1. Ca₂CdF₈Mg [#25]: DFT (PBE) (remark: doubtful: the cell and its end members may not have kept one structure) mixing energy relative to CaCdF₄ and CaMgF₄ in the Pmmn structure 6.239 meV per atom